DFT results

[CrF6]3− in water, quartet state, octahedral geometry / ωB97M-V/SMD//B3LYP-D4 with 12 explicit outer waters / total intrinsic atomic orbital charge on the outer waters -0.70 e
substrate-free HfO2 film 4 cation layers thick, cut parallel to the (100) plane of the monoclinic P21/c crystal, bare surfaces / r²SCAN+rVV10 (remark: the same calculation in HSE06 missed its lab check; the k-mesh can miss a band edge) / ionisation energy (from the bulk band edge, mean of both faces) 7.94 eV
silicon, substitutional N dopant adjacent to a substitutional N dopant, 0 charge state, D3d symmetry / HSE06 at r²SCAN's lattice / mean distance from N to 3 Si neighbours (for the other of the defect's two N, 64-site cell, one k-point) 1.835 Å / mean distance from N to 3 Si neighbours (for one of the defect's two N, 64-site cell, one k-point) 1.835 Å
the Al vacancy on Al-terminated D022 Al3Hf(001), top atoms shifted to the lowest form found in the cut's own cell / RPBE (remark: the same calculation in r2SCAN missed its lab check on pure metals' adatoms) / migration barrier 0.41 eV / activation energy of diffusion, formation plus migration (stoichiometric crystal at 300 °C) 0.65 eV
tantalum (No. 229), under uniaxial tension along [111], all other stress components relaxed / r2SCAN meta-GGA (remark: not checked against measurements; approximate; only a few wavevectors were tested) / true stress at the first instability (by a soft phonon) 21.7 GPa / engineering tensile strain at the first instability 20.0 %
ruthenium aluminide (No. 221) / r2SCAN meta-GGA (remark: not checked against measurements) / bulk ballistic conductance per area at 300 K (along [010]) 1.27 ×10¹⁵ S/m²
hydroxylated α-Al2O3(0001) slab carrying 15.3 bridging OH groups per square nanometer of surface, C atom (in C12H30HfN3; bonded to 3 H and C; one of 6 alike) of the adsorbed product of the step O-H* + Hf(NEt2)4 → O-Hf(NEt2)3* + HNEt2, adsorbed at an areal density of 0.73/nm² / PBEsol ΔSCF on r²SCAN+rVV10 geometries (remark: its lab check passed, but had no case like this; the product may have lower forms) / core-level C 1s binding energy (from the vacuum level of the adsorbate-free surface, calibrated to one measured line) 288.71 eV
Pbcn-phase HfO2 supercell with substitutional doping of 3.12 Nb per 100 cations and 1.56 N per 100 anions, fully relaxed Hf31NbO63N supercell, one special quasi-random structure / HSE06 on r²SCAN+rVV10 geometries (remark: not checked against measurements) / energy relative to the polar Pca21 phase -10.0 meV per formula unit
a-SiO2 with OH coverage of 4.1 nm⁻², N atom (bonded to 2 C and Hf, and to Si of the surface) of intact adsorbed Hf(NEtMe)4, adsorbed at an areal density of 0.69/nm² / r²SCAN ΔSCF on r²SCAN+rVV10 geometries (remark: not checked against measurements; one small patch, and a learned potential made the glass; the surface is metastable, as it has a lower form; at best metastable, as a reacted form is lower) / core-level N 1s binding-energy shift (relative to N bonded to 2 C and Hf in gaseous Hf(NEtMe)4) 1.68 eV / initial-state part of the N 1s shift (relative to N bonded to 2 C and Hf in gaseous Hf(NEtMe)4) 2.16 eV / final-state (screening) part of the N 1s shift (relative to N bonded to 2 C and Hf in gaseous Hf(NEtMe)4) -0.48 eV
the gas-phase dissociation Nb(NtBu)(NEt2)⁻ → Nb(NtBu) + NEt2⁻ / ωB97M-V//ωB97X-D3(BJ) (remark: not checked against measurements; a ground state's spin is unsure; spin-contaminated) / dissociation energy at 0 K 3.45 eV
the reaction CH3CCHC(CH2)O* → CH3CCHCCH2* + O* on Sc/Si-terminated ScSi(010) (axes c < a < b) / optB88-vdW//rev-vdW-DF2 (remark: not checked against measurements; the program warned about an electronic state) / reaction energy (each species adsorbed separately) -0.44 eV
wurtzite Al0.75Sc0.25N with Si on 8.33% of the cation sites and C on 8.33% of the anion sites, fully relaxed, single Al32Sc12Si4C4N44 SQS, single domain / r²SCAN+rVV10 (remark: this method missed its lab check) / piezoelectric constant d33 15.8 pm/V / piezoelectric constant d31 -5.6 pm/V / piezoelectric constant d15 -2.2 pm/V / piezoelectric constant d33,f of a clamped film (along c) 9.91 pm/V
amorphous InGaZnO4, In atom (bonded to 5 O; to 6 O without the defect; 2.47 Å from the defect) at an O vacancy (charge 0; the missing O was bonded to 3 In and 1 Zn; nearest metals Zn at 1.6 Å, In at 1.6 Å, In at 2.3 Å, In at 2.5 Å and Ga at 3.6 Å) / r2SCAN meta-GGA (remark: such values missed their lab check, which had only other elements; a learned potential made the glass) / quadrupole coupling C_Q of ¹¹⁵In -180 MHz / field-gradient asymmetry η 0.25
step in which surface-bound Al(CH3CH(CH2)CH3)3 and CoCl2 react to leave Al(CH3CH(CH2)CH3)3Cl and CoCl bound to the (110) face of CoAl terminated by aluminum and cobalt / r²SCAN+rVV10//rev-vdW-DF2 (remark: the same calculation in rev-vdW-DF2 missed its lab check; the energy of spin polarization is rev-vdW-DF2's; the program warned about an electronic state; may be too high, as its change with spin is borrowed; only an estimate, as no saddle converged; the slab's lower magnetic state isn't used; the top lies below the separated reactants or products) / activation barrier from the separately adsorbed reactants 0.10 eV
bare CoSi2(111) slab whose topmost trilayer is Si–Co–Si, surface Si atom (bonded to 3 Co and 2 Si, and to Co of the adsorbate; level with the adsorbate-free surface's top heavy atom) beside reacted Co2(CO)8 (split into 2 × C4CoO4 (on Co and Si)), adsorbed at an areal density of 0.91/nm² / PBEsol ΔSCF on r²SCAN+rVV10 geometries (remark: its lab check passed, but had no case like this; other products may be lower) / core-level Si 2p3/2 binding energy (from the Fermi level, calibrated to one measured line) 99.29 eV / core-level Si 2p3/2 binding-energy shift (relative to the substrate's own line) -0.29 eV
clean monoclinic ZrO2(-111) surface, reacted HCOOH (split into CHO2 (on Zr) and H (on O)), adsorbed at an areal density of 0.75/nm² / r²SCAN on r²SCAN+rVV10 geometries (remark: other products may be lower) / shift of the vacuum level by the adsorbate (relative to the adsorbate-free surface) -0.23 eV
gaseous SiCl3(dmae), name: trichloro(2-dimethylaminoethoxy)silane / B2GP-PLYP-D3(BJ)//ωB97X-D3(BJ) (remark: not checked against measurements) / vertical ionization energy 8.70 eV / adiabatic ionization energy 7.74 eV / adiabatic electron affinity 0.23 eV / anion vertical detachment energy 2.25 eV
tungsten (No. 229), Ta_W at the unstable stacking fault along the 1/2[11-1] slip path on (112) / r2SCAN meta-GGA / Bader charge of Ta (on the site nearest the fault plane) 0.75 e / distance from Ta to its nearest atom (on the site nearest the fault plane) 2.748 Å / Bader charge of Ta (far from the fault) 0.81 e / distance from Ta to its nearest atom (far from the fault) 2.762 Å / relaxation volume (far from the fault) 1.6 Å³
amorphous oxide with a metal composition of In:Ga:Zn = 2:2:1, O atom (bonded to 2 In and 1 Zn at 1.91 to 2.09 Å), undefected host, quenched structure no. 4 / LAK on r²SCAN geometries (remark: such values missed their lab check; a learned potential made the glass) / quadrupole coupling C_Q of ¹⁷O 5.45 MHz
the reaction CH4* → CH3* + H* on Mo/N-terminated β-Mo2N(001) / optB88-vdW//rev-vdW-DF2 (remark: not checked against measurements) / reaction energy (each species adsorbed separately) 0.02 eV
gaseous AlMe2(nPr), name: dimethyl(propyl)aluminium / r²SCAN-D4//ωB97X-D3(BJ) / adiabatic ionization energy 7.98 eV
solid C8H18Cl4Si2 (SMILES CC(C)(C)[Si](Cl)(Cl)[Si](Cl)(Cl)C(C)(C)C), molecular solid, P-1, 1 f.u. per primitive cell / r²SCAN+rVV10//rev-vdW-DF2 (remark: the same calculation in rev-vdW-DF2 missed its lab check on differences between like compounds; melting and decomposition are ignored) / log10 of the vapor pressure in Pa (25 °C) -0.4 / log10 of the vapor pressure in Pa (50 °C) 0.9 / log10 of the vapor pressure in Pa (100 °C) 2.9 / log10 of the vapor pressure in Pa (150 °C) 4.4 / sublimation temperature at a vapor pressure of 1 Torr 353 K
ZrAu3 (No. 59), crystal structure from r2SCAN, cell edges a, c, b in order of increasing length / r2SCAN meta-GGA / product ρλ of resistivity and mean free path (constant mean free path, along a) 17.1 ×10⁻¹⁶ Ω m² / product ρλ of resistivity and mean free path (constant mean free path, along b) 9.34 ×10⁻¹⁶ Ω m² / product ρλ of resistivity and mean free path (constant mean free path, along c) 20.0 ×10⁻¹⁶ Ω m² / product ρλ of resistivity and mean free path (constant mean free path, from the conductivity's mean over directions) 13.9 ×10⁻¹⁶ Ω m²
interstitial Sb in amorphous TaN, initial guess: largest voids, structure relaxed, mean across sites / r2SCAN meta-GGA (remark: a learned potential made the glass) / Bader charge of Sb (at the easiest hop's saddle) -0.47 e / Bader volume of Sb (at the easiest hop's saddle) 24.6 Å³ / magnetic moment of Sb (at the easiest hop's saddle) 0.0 μB / distance from Sb to its nearest atom (at the easiest hop's saddle) 2.43 Å
N-decorated O vacancy near the interface of amorphous Al2O3 on amorphous InGa3Zn2O8, 0.4 Å from interface 2 on the amorphous Al2O3 side / r2SCAN meta-GGA (remark: one site in one model; includes a wider rearrangement of the stack; a lower structure may be missing; an unsure charge correction; not checked against measurements) / binding energy (positive if bound) relative to a free N atom (Fermi level at the VBM of amorphous InGa3Zn2O8) 5.31 eV / binding energy (positive if bound) relative to a free N atom (Fermi level at mid-gap of amorphous InGa3Zn2O8) 3.60 eV
the gas-phase ligand exchange RhCp(CO)2 + AlCl3 → RhCl(CO)2 + AlCpCl2 / PBE0-D3(BJ)//ωB97X-D3(BJ) (remark: not checked against measurements) / transition-state enthalpy at 298 K (relative to the separated reactants, singlet path, step 1 of 2) 9.5 kJ/mol
Si–Ag pair (neutral atoms, isolated), lowest-energy electronic solution found, classical scattering integral over the repulsive part of the pair potential, energy as ECM / scalar-relativistic CCSD(T) (remark: not checked against measurements) / momentum-transfer cross section (at 100 eV) 3.66 Å²
hafnium silicate (No. 141), H at an interstitial site adjacent to H at an interstitial site, charge -1, spin 1/2, about C2 symmetry, nucleus: O with 1 Si at 1.74 Å and 2 Hf at 2.10 to 2.11 Å, 2.1 Å from the atom with the most spin, mean of 2 alike / DD-PBE0 on HSE06 geometries (remark: this charge is never the stable one) / isotropic ¹⁷O hyperfine coupling a 2.27 MHz / axial ¹⁷O hyperfine coupling b (A∥ = a + 2b) -5.55 MHz / quadrupole coupling eQVzz/h of ¹⁷O 2.86 MHz / net spin on the atom (in its Voronoi cell) 0.029 electrons
complex of one Hf-site La dopant and one O vacancy at the (011)-oriented head-to-tail 90° domain wall of polar orthorhombic HfO2 (Pca21), a twin that exchanges b and c, by the operation (a,c,b), charge +1, defect at (0.5, 0, 0.5) and (0.25, -0.25, 0.75) of the non-polar parent's cell, 3-fold O site, one defect per 74 Å² of wall / LDA on r²SCAN+rVV10 geometries (remark: not checked against measurements; the periodic cell distorts the wall's potential step; the wall slides freely from some places; uncorrected for its images' field, which can attract the wall) / binding energy to the wall (positive if they attract) 0.882 eV
extra In atom in porous organosilicate glass (SiCOH) with two methyl groups to three Si, electron chemical potential at midgap / DD-PBE0 on r²SCAN geometries (remark: not checked against measurements; the glass is a bond-switching model) / most stable charge state 1 e
AuAl (P21/m), Au on Al's site, the 2e Al site whose nearest neighbor is Au at 2.61 Å, cell with β = 92° / r2SCAN meta-GGA / relaxation volume (240-site supercell) 3.2 Å³ / distance from the defect atom to the nearest Al atom 2.77 Å / displacement of the Au defect atom from the center of its site 0.07 Å / Bader charge of the Au defect atom -0.49 e
2L α-In2Se3 (tetrahedral sides inward, AcBbA/BcCaB → AcBbA/CaAbC sliding), +4% equibiaxial strain, bottom-up stacking notation, uppercase anions / r²SCAN+rVV10 (remark: not checked against measurements) / energy of a shear domain wall (Frenkel-Kontorova model) 0.674 eV/nm / energy of a tensile domain wall (Frenkel-Kontorova model) 1.232 eV/nm / width of a tensile domain wall (Frenkel-Kontorova model) 5.35 nm